Calculated properties

Calculations on Fe5Sn [P-3m1, trigonal] with PET-OMat-S (machine-learned potential) (remark: without LO-TO splitting) yield a highest zone-center phonon frequency of 283 cm⁻¹.
With GGA-PBEsol, we obtain for Cu4ZrS4 [I-42m, tetragonal] (remark: without LO-TO splitting) a highest zone-center phonon frequency of 434 cm⁻¹.
Calculations on La3Pt3P2 [Cmcm, orthorhombic] with GGA-PBEsol (remark: without LO-TO splitting) yield a highest zone-center phonon frequency of 334 cm⁻¹.
With PET-OMat-S (machine-learned potential), we obtain for YScMn2CSi2 [Cm] (remark: without LO-TO splitting) a highest zone-center phonon frequency of 719 cm⁻¹.